Simulation summary

Crystal	System	Functional	Remark	Increase in resistance-area product over the clean boundary [fΩ m²]	Area-specific resistance [fΩ m²]	Mean electron reflection probability [%]	G/A (Landauer) [×10¹⁵ S/m²]
Sc at the Σ13(431)[1̄11] symmetric tilt GB in bcc Mo	substituting for Mo, 0.99 solute atoms per nm²	LAK + Landauer transport	the same calculation in r2SCAN missed its lab check on pure metals' clean boundaries; may not be converged	0.020	0.883	50.2	0.5683
Cu at the Σ9 (114)[1-10] symmetric tilt grain boundary in bcc W	substituting for W, 2.35 solute atoms per nm²	PBEsol + SOC + Landauer transport	the same calculation in r2SCAN missed its lab check on pure metals' clean boundaries; the functionals differ widely on the added resistance; may not be converged	-0.14	1.46	54.1	0.3703